First-principles data

[DFT-r2SCAN] O vacancy defect near the interface of an amorphous SiO2 film with a β-Ga2O3(-201) substrate, 1.2 Å into the β-Ga2O3 from interface 2, at a site bonded to 3 Ga + 1 Si (remark: one site in one model; not converged with the cell's size; the same calculation in HSE06 missed its lab check): transition level above valence band of β-Ga2O3 (+2/0) = 2.45 eV